Simulation summary

- an extra O atom in amorphous Ti60Ni40, mean over cells: r2SCAN on a learned potential's geometries (remark: a learned potential made the glass; too high, as those sites weren't relaxed in DFT) median relative energy of the remaining sites above the ground-state site 2.00 eV
- an extra He atom in amorphous WN, mean over cells: r2SCAN on a learned potential's geometries (remark: a learned potential made the glass; too high, as those sites weren't relaxed in DFT) median relative energy of the remaining sites above the ground-state site 2.55 eV
- single N atom inserted into amorphous W2C, averaged over structural models: r2SCAN on a learned potential's geometries (remark: a learned potential made the glass; too high, as those sites weren't relaxed in DFT) median relative energy of the remaining sites above the ground-state site 2.77 eV
- single Ar atom inserted into amorphous WN, averaged over structural models: r2SCAN on a learned potential's geometries (remark: a learned potential made the glass; too high, as those sites weren't relaxed in DFT) median relative energy of the remaining sites above the ground-state site 5.15 eV